First-principles data

Sr2BiScO6 in Fm-3m
functional: DFT-r2SCAN
field gradient Vzz (Sr): 0.00 ×10²¹ V/m²
field gradient Vzz (Bi): 0.00 ×10²¹ V/m²
field gradient Vzz (Sc): 0.00 ×10²¹ V/m²
field gradient Vzz (O): 7.41 ×10²¹ V/m²
field gradient's asymmetry (O): 0.00
quadrupole coupling size (O): 4.59 MHz

Sc2Ir2Ga in #71
functional: DFT-r2SCAN
field gradient Vzz (Sc): -3.70 ×10²¹ V/m²
field gradient's asymmetry (Sc): 0.01
quadrupole coupling size (Sc): 19.7 MHz
highest NQR line (Sc): 4.22 MHz
field gradient Vzz (Ga): 16.4 ×10²¹ V/m²
field gradient's asymmetry (Ga): 0.60

Ta3Nb4W2 in #12
functional: DFT-r2SCAN
field gradient Vzz (W): -5.67 ×10²¹ V/m²
field gradient's asymmetry (W): 0.71

Tl2GaPuBr6 in #14
functional: r2SCAN+U
field gradient Vzz (Tl): 4.25 ×10²¹ V/m²
field gradient's asymmetry (Tl): 0.82
field gradient Vzz (Ga): 0.76 ×10²¹ V/m²
field gradient's asymmetry (Ga): 0.20
quadrupole coupling size (Ga): 3.14 MHz
highest NQR line (Ga): 1.58 MHz

LaCeSe3 in Pnma
functional: r2SCAN+rVV10
field gradient Vzz (La): -6.94 ×10²¹ V/m²
field gradient's asymmetry (La): 0.31
quadrupole coupling size (La): 34.6 MHz
highest NQR line (La): 7.33 MHz

SrRhBi2 in #129
functional: r2SCAN+rVV10
field gradient Vzz (Sr): -2.81 ×10²¹ V/m²
field gradient's asymmetry (Sr): 0.00
quadrupole coupling size (Sr): 20.7 MHz
highest NQR line (Sr): 3.46 MHz
field gradient Vzz (Rh): -0.83 ×10²¹ V/m²
field gradient's asymmetry (Rh): 0.00

PrPdPb in #189
functional: DFT-r2SCAN
field gradient Vzz (Pb): 21.3 ×10²¹ V/m²
field gradient's asymmetry (Pb): 0.30

Zr2GaAl3 in #166
functional: DFT-r2SCAN
field gradient Vzz (Zr): -0.17 ×10²¹ V/m²
field gradient's asymmetry (Zr): 0.00
quadrupole coupling size (Zr): 0.720 MHz
highest NQR line (Zr): 0.216 MHz
field gradient Vzz (Ga): 1.62 ×10²¹ V/m²
field gradient's asymmetry (Ga): 0.00